DFT results

C4H14Br2N2O [C2/c, no. 15]
functional: r²SCAN+rVV10 shifted to the HSE06 gap
optical absorption edge at 1 μm⁻¹ (direct transitions only): 6.09 eV
calculated optical absorption onset relative to Eg: 0.05 eV
optical absorption edge at 10 μm⁻¹ (direct transitions only): 6.43 eV
linear absorption coefficient (direct transitions, 589 nm): 0.00 per μm
ideal PCE at 0.5 μm absorber thickness (direct transitions only): 0.0 %

tetragonal spinel TiMn2O4
functional: r²SCAN+U shifted to the HSE06 gap
optical absorption edge at 1 μm⁻¹ (direct transitions only): 3.06 eV
calculated optical absorption onset relative to Eg: 0.29 eV
optical absorption edge at 10 μm⁻¹ (direct transitions only): 3.37 eV
linear absorption coefficient (direct transitions, 589 nm): 0.00 per μm
ideal PCE at 0.5 μm absorber thickness (direct transitions only): 4.0 %

K2PdO3 [P63/mcm]
functional: r²SCAN shifted to the HSE06 gap
optical absorption edge at 1 μm⁻¹ (direct transitions only): 3.73 eV
calculated optical absorption onset relative to Eg: 0.38 eV
optical absorption edge at 10 μm⁻¹ (direct transitions only): 4.20 eV
linear absorption coefficient (direct transitions, 589 nm): 0.00 per μm
ideal PCE at 0.5 μm absorber thickness (direct transitions only): 0.6 %

URbCsCl6 [P-31c, no. 163]
functional: r²SCAN+U shifted to the HSE06 gap
optical absorption edge at 1 μm⁻¹ (direct transitions only): 4.74 eV
calculated optical absorption onset relative to Eg: 1.43 eV
optical absorption edge at 10 μm⁻¹ (direct transitions only): 5.83 eV
linear absorption coefficient (direct transitions, 589 nm): 0.00 per μm
ideal PCE at 0.5 μm absorber thickness (direct transitions only): 0.2 %

SnPuBr5 [P21/m, no. 11]
functional: r²SCAN+rVV10 shifted to the HSE06 gap
optical absorption edge at 1 μm⁻¹ (direct transitions only): 2.84 eV
calculated optical absorption onset relative to Eg: 0.04 eV
optical absorption edge at 10 μm⁻¹ (direct transitions only): 4.75 eV
linear absorption coefficient (direct transitions, 589 nm): 0.00 per μm
ideal PCE at 0.5 μm absorber thickness (direct transitions only): 5.6 %

WThBaN4 [P21/m, no. 11]
functional: r²SCAN shifted to the HSE06 gap
optical absorption edge at 1 μm⁻¹ (direct transitions only): 3.42 eV
calculated optical absorption onset relative to Eg: 0.05 eV
optical absorption edge at 10 μm⁻¹ (direct transitions only): 3.85 eV
linear absorption coefficient (direct transitions, 589 nm): 0.00 per μm
ideal PCE at 0.5 μm absorber thickness (direct transitions only): 1.6 %

SnRb2F8 [C2/m, no. 12]
functional: r²SCAN shifted to the HSE06 gap
optical absorption edge at 1 μm⁻¹ (direct transitions only): 6.07 eV
calculated optical absorption onset relative to Eg: 0.02 eV
optical absorption edge at 10 μm⁻¹ (direct transitions only): 6.11 eV
linear absorption coefficient (direct transitions, 589 nm): 0.00 per μm
ideal PCE at 0.5 μm absorber thickness (direct transitions only): 0.0 %

Zn2Te2O7 [P1, no. 1]
functional: r²SCAN shifted to the HSE06 gap
optical absorption edge at 1 μm⁻¹ (direct transitions only): 3.30 eV
calculated optical absorption onset relative to Eg: 0.13 eV
optical absorption edge at 10 μm⁻¹ (direct transitions only): 4.04 eV
linear absorption coefficient (direct transitions, 589 nm): 0.00 per μm
ideal PCE at 0.5 μm absorber thickness (direct transitions only): 2.1 %

InSr2KBr6 [R3, no. 146]
functional: r²SCAN+rVV10 shifted to the HSE06 gap
optical absorption edge at 1 μm⁻¹ (direct transitions only): 4.29 eV
calculated optical absorption onset relative to Eg: 0.01 eV
optical absorption edge at 10 μm⁻¹ (direct transitions only): 4.63 eV
linear absorption coefficient (direct transitions, 589 nm): 0.00 per μm
ideal PCE at 0.5 μm absorber thickness (direct transitions only): 0.0 %

NaSmSe2O7 [P21/c, no. 14]
functional: r²SCAN shifted to the HSE06 gap
remark: 4f levels left out
optical absorption edge at 1 μm⁻¹ (direct transitions only): 5.65 eV
calculated optical absorption onset relative to Eg: 0.24 eV
optical absorption edge at 10 μm⁻¹ (direct transitions only): 6.19 eV
linear absorption coefficient (direct transitions, 589 nm): 0.00 per μm
ideal PCE at 0.5 μm absorber thickness (direct transitions only): 0.0 %

BiKRb2Br6 [P21/c, no. 14]
functional: r²SCAN shifted to the HSE06 gap + SOC
optical absorption edge at 1 μm⁻¹ (direct transitions only): 3.42 eV
calculated optical absorption onset relative to Eg: 0.07 eV
optical absorption edge at 10 μm⁻¹ (direct transitions only): 3.42 eV
linear absorption coefficient (direct transitions, 589 nm): 0.00 per μm
ideal PCE at 0.5 μm absorber thickness (direct transitions only): 1.6 %

SrCm2F8 [C2/m, no. 12]
functional: r²SCAN shifted to the HSE06 gap
optical absorption edge at 1 μm⁻¹ (direct transitions only): 7.13 eV
calculated optical absorption onset relative to Eg: 0.12 eV
optical absorption edge at 10 μm⁻¹ (direct transitions only): 7.50 eV
linear absorption coefficient (direct transitions, 589 nm): 0.00 per μm
ideal PCE at 0.5 μm absorber thickness (direct transitions only): 0.0 %

CrNa2H2F8 [C2/m, no. 12]
functional: r²SCAN+U shifted to the HSE06 gap
optical absorption edge at 1 μm⁻¹ (direct transitions only): 5.04 eV
calculated optical absorption onset relative to Eg: 1.64 eV
optical absorption edge at 10 μm⁻¹ (direct transitions only): 5.17 eV
linear absorption coefficient (direct transitions, 589 nm): 0.00 per μm
ideal PCE at 0.5 μm absorber thickness (direct transitions only): 0.4 %

InCl2 [Pnna, no. 52]
functional: r²SCAN+rVV10 shifted to the HSE06 gap
optical absorption edge at 1 μm⁻¹ (direct transitions only): 3.72 eV
calculated optical absorption onset relative to Eg: 0.31 eV
optical absorption edge at 10 μm⁻¹ (direct transitions only): 3.85 eV
linear absorption coefficient (direct transitions, 589 nm): 0.00 per μm
ideal PCE at 0.5 μm absorber thickness (direct transitions only): 0.7 %

BiLiAs2O7 [C2, no. 5]
functional: r²SCAN shifted to the HSE06 gap
optical absorption edge at 1 μm⁻¹ (direct transitions only): 4.58 eV
calculated optical absorption onset relative to Eg: 0.14 eV
optical absorption edge at 10 μm⁻¹ (direct transitions only): 4.89 eV
linear absorption coefficient (direct transitions, 589 nm): 0.00 per μm
ideal PCE at 0.5 μm absorber thickness (direct transitions only): 0.0 %

Sr2CePtO6 [P21/c]
functional: r²SCAN shifted to the HSE06 gap
optical absorption edge at 1 μm⁻¹ (direct transitions only): 3.53 eV
calculated optical absorption onset relative to Eg: 0.35 eV
optical absorption edge at 10 μm⁻¹ (direct transitions only): 3.62 eV
linear absorption coefficient (direct transitions, 589 nm): 0.00 per μm
ideal PCE at 0.5 μm absorber thickness (direct transitions only): 1.4 %

MnCoMg14O16 [Pmmm, no. 47]
functional: r²SCAN+U shifted to the HSE06 gap
optical absorption edge at 1 μm⁻¹ (direct transitions only): 4.91 eV
calculated optical absorption onset relative to Eg: 1.23 eV
optical absorption edge at 10 μm⁻¹ (direct transitions only): 5.11 eV
linear absorption coefficient (direct transitions, 589 nm): 0.00 per μm
ideal PCE at 0.5 μm absorber thickness (direct transitions only): 0.1 %

VCaP2O7 [P-1, no. 2]
functional: r²SCAN+U shifted to the HSE06 gap
optical absorption edge at 1 μm⁻¹ (direct transitions only): 4.70 eV
calculated optical absorption onset relative to Eg: 0.47 eV
optical absorption edge at 10 μm⁻¹ (direct transitions only): 8.17 eV
linear absorption coefficient (direct transitions, 589 nm): 0.00 per μm
ideal PCE at 0.5 μm absorber thickness (direct transitions only): 0.0 %

monoclinic Pb3P2O8 [C2/c, no. 15]
functional: r²SCAN shifted to the HSE06 gap + SOC
optical absorption edge at 1 μm⁻¹ (direct transitions only): 4.56 eV
calculated optical absorption onset relative to Eg: 0.17 eV
optical absorption edge at 10 μm⁻¹ (direct transitions only): 5.17 eV
linear absorption coefficient (direct transitions, 589 nm): 0.00 per μm
ideal PCE at 0.5 μm absorber thickness (direct transitions only): 0.0 %

HgCsAsCl6 [P312, no. 149]
functional: r²SCAN+rVV10 shifted to the HSE06 gap
optical absorption edge at 1 μm⁻¹ (direct transitions only): 4.08 eV
calculated optical absorption onset relative to Eg: 0.27 eV
optical absorption edge at 10 μm⁻¹ (direct transitions only): 4.67 eV
linear absorption coefficient (direct transitions, 589 nm): 0.00 per μm
ideal PCE at 0.5 μm absorber thickness (direct transitions only): 0.0 %

LiPN2 [I-42d]
functional: r²SCAN shifted to the HSE06 gap
optical absorption edge at 1 μm⁻¹ (direct transitions only): 6.24 eV
calculated optical absorption onset relative to Eg: 1.10 eV
optical absorption edge at 10 μm⁻¹ (direct transitions only): 6.80 eV
linear absorption coefficient (direct transitions, 589 nm): 0.00 per μm
ideal PCE at 0.5 μm absorber thickness (direct transitions only): 0.0 %

Cd2PbBr6 [C2/m, no. 12]
functional: r²SCAN+rVV10 shifted to the HSE06 gap
optical absorption edge at 1 μm⁻¹ (direct transitions only): 4.17 eV
calculated optical absorption onset relative to Eg: 0.54 eV
optical absorption edge at 10 μm⁻¹ (direct transitions only): 4.67 eV
linear absorption coefficient (direct transitions, 589 nm): 0.00 per μm
ideal PCE at 0.5 μm absorber thickness (direct transitions only): 0.0 %

BaCl2·H2O [Pnma, no. 62]
functional: r²SCAN shifted to the HSE06 gap
optical absorption edge at 1 μm⁻¹ (direct transitions only): 6.69 eV
calculated optical absorption onset relative to Eg: 0.08 eV
optical absorption edge at 10 μm⁻¹ (direct transitions only): 7.32 eV
linear absorption coefficient (direct transitions, 589 nm): 0.00 per μm
ideal PCE at 0.5 μm absorber thickness (direct transitions only): 0.0 %

RbCdMnBr5 [C2/c]
functional: r²SCAN+U+rVV10 shifted to the HSE06 gap
optical absorption edge at 1 μm⁻¹ (direct transitions only): 3.93 eV
calculated optical absorption onset relative to Eg: 0.15 eV
optical absorption edge at 10 μm⁻¹ (direct transitions only): 4.50 eV
linear absorption coefficient (direct transitions, 589 nm): 0.00 per μm
ideal PCE at 0.5 μm absorber thickness (direct transitions only): 0.1 %